First-principles data

According to DFT-HSE06, the N-Zn pair ($\mathrm{N_{O}}$–$\mathrm{Zn_{In}}$) in bixbyite indium(III) oxide (q = +3, S = 1/2, 6-fold coordinated In site with a mean O–In distance of 2.19 Å, approximate C1 symmetry) has a net spin on all the In atoms of 0.03 electrons, a net spin on all the N atoms of 0.59 electrons, a net spin on all the O atoms of 0.35 electrons and a net spin on all the Zn atoms of 0.03 electrons.